SiO2(101) (α-cristobalite, single SiOH: 4.9 nm⁻²), C atom (in C12H34HfN4; bonded to 2 H, N and C; one of 4 alike) of reacted Hf(NEtMe)4 (turned into C12H34HfN4 (with H2 from the slab, on O)), adsorption density 0.61 nm⁻²; HSE06 ΔSCF on r2SCAN+rVV10 geometries (remark: not checked against measurements; other products may be lower); core-level C 1s binding-energy shift (relative to C bonded to 2 H, N and C in gaseous Hf(NEtMe)4): 1.07 eV